According to MACE-MPA-0 (machine-learned potential), ordered Mg0.5Zn0.5La (P4/mmm) has an E_form of -0.22 eV/atom.
At the r2SCAN+SOC level, GaV (Cmcm) shows an electronic DOS in a window of about ±0.2 eV centered on the Fermi energy of 0.472 states/eV per atom and an average Fermi velocity of 2.960 10⁵ m/s.
According to PBEsol+SOC, MoCo3 (Pmmn) has an electronic DOS in a window of about ±0.2 eV centered on the Fermi energy of 0.925 states/eV per atom, a maximum site-projected spin moment of 0.656 Bohr magnetons and a max. abs. orbital moment on a single atom of 0.030 Bohr magnetons.
According to SCAN+rVV10, ordered Cs1.5Li1.5P (R-3m) has a harmonic average of the effective mass of holes over crystal directions of 2.126 m_e.
According to AM05, Ta4Nb4NiPd3 (I4mm) has an electronic DOS in a window of about ±0.4 eV centered on the Fermi energy of 0.774 states/eV per atom.
At the DFT-LDA level, Mg2Zn3O5 (Imm2) shows a harmonic average of the effective mass of holes over crystal directions of 1.162 m_e.
At the DFT (PBEsol) level, indium vanadate (Cmcm) ((100)-plane biaxial strain: +1.5%, cell clamped out of plane) shows a lowest ω_opt(Γ) (< 0 if imaginary) of 103.8 cm⁻¹, a mean electronic dielectric constant ε∞ of 4.133 and an isotropically averaged refractive index n(λ → ∞) of 2.033.
According to SevenNet-l3i5 (machine-learned potential), ordered Mg0.5Hg0.5S (Pmn21) (same cell size and shape as MgHgSe2) has a lowest ω_opt(Γ) (< 0 if imaginary) of 23.62 cm⁻¹.